DFT results

We ran DFT (LDA) on Zr5Zn2Al in I4/mmm (remark: doubtful: it includes the strain energy of another functional's geometry) and found that its energy of formation is -0.3 eV/atom.

When MgGeS3 in C2/c, no. 15 is calculated with hybrid DFT (HSE06) (remark: doubtful: it includes the strain energy of another functional's geometry), the energy of formation is -0.8 eV/atom.

When FeSc2CaO6 in R-3, no. 148 is calculated with DFT (r2SCAN), the energy of formation is -2.9 eV/atom.

When Hg4PbCdSe2Te4 in C2, no. 5 is calculated with MACE-MPA-0+D3(BJ) (machine-learned potential) (remark: doubtful: it relaxed to a cell whose proportions differ from the given one's by over 8%), the energy of formation is -0.2 eV/atom.

We ran DFT-PBEsol on Pb3ZnSTe3 in R3m and found that its energy of formation is -0.2 eV/atom.

We ran vdW-DF2 on Cd7HgSeTe7 in R3m (remark: doubtful: it includes the strain energy of another functional's geometry) and found that its energy of formation is -0.4 eV/atom.

When Mg2GeSn3O6 in Cm, no. 8 is calculated with hybrid DFT (HSE06), the energy of formation is -1.6 eV/atom.

We ran LAK on Ga2Rb2As2O in C2/m, no. 12 and found that its energy of formation is -1.0 eV/atom.

When K2AsGeH in P21/m is calculated with r2SCAN+rVV10, the energy of formation is -0.4 eV/atom.

We ran BEEF-vdW on BeCd3TeS3 in Amm2 and found that its energy of formation is -0.6 eV/atom.

When Ru6NbSi5 in Cmmm, no. 65 is calculated with r2SCAN+SOC (remark: doubtful: it includes the strain energy of another functional's geometry), the energy of formation is -0.6 eV/atom.

We ran SevenNet-l3i5 (machine-learned potential) on CoWSi in F-43m, no. 216 and found that its energy of formation is -0.3 eV/atom.